DFT results

SnGe14C in P3m1, No. 156, V_{C}^× defect, 64-atom cell, μi = μi(pure element) / PET-MAD-S 1.6 (machine-learned potential) / formation energy: -2.27 eV
CeRu2P2 in I4/mmm, No. 139, V_{Ru}^× defect, 25-atom cell, μi = μi(pure element) / r2SCAN (remark: doubtful: it includes the strain energy of another functional's geometry) / formation energy: 1.33 eV
Si8CGe7 in Pmm2, neutral Ge vacancy (site 3 of 5), 32-atom cell, from the pure elements / r2SCAN+D3(BJ)-ATM+SOC (remark: doubtful: it includes the strain energy of another functional's geometry) / formation energy: 2.97 eV
SrVNiAs2 in I-4m2, No. 119, v_{V}^× defect, 25-atom cell, μi = μi(pure element) / r2SCAN+rVV10 (remark: doubtful: it includes the strain energy of another functional's geometry) / formation energy: 1.29 eV
RuCo7Si8 in R3, No. 146, V_{Co}^× defect (site 2 of 3), 32-atom cell, μi = μi(pure element) / vdW-DF2 (remark: doubtful: it includes the strain energy of another functional's geometry) / formation energy: 0.41 eV
RuNi2Cu in P-6m2, No. 187, Ru_{Cu}^× defect, 36-atom cell, μi = μi(pure element) / r2SCAN+rVV10 / formation energy: 0.72 eV
Mg4Pd3 in R-3, neutral Pd-on-Mg antisite (next to 7 Mg and 7 Pd), 28-atom cell, Mg-rich / PBEsol / formation energy: 1.81 eV
In4GaAs3Sb2 in Cm, No. 8, V_{In}^× defect (site 2 of 4), 30-atom cell, μi = μi(pure element) / HSE06 (remark: doubtful: it includes the strain energy of another functional's geometry) / formation energy: 3.76 eV